F at the Σ5 (310)[001] symmetric tilt grain boundary in fcc Al (one solute atom per 1.01 nm²) was studied in r2SCAN meta-GGA (remark: not checked against measurements), where its free-surface segregation energy from its most stable form, off the lattice sites beside an empty Al site, in bulk Al (negative if bound) (solute at its most stable site on either fracture surface) equals -2.09 eV.